DFT results

monoclinic InGaZnO₄ (IGZO) (P2/m), Ga_Zn-Vac_Zn, Ga and Zn ordered in rows, charge 0, spin 1/2, about Cs symmetry, nucleus: In with 6 O at 2.13 to 2.24 Å, 2.22 Å from the atom with the most spin, mean of 2 alike; r2SCAN on HSE06 geometries (remark: this charge is never the stable one); quadrupole coupling eQVzz/h of ¹¹⁵In: 180 MHz; net spin on the atom (in its Voronoi cell): -0.006 electrons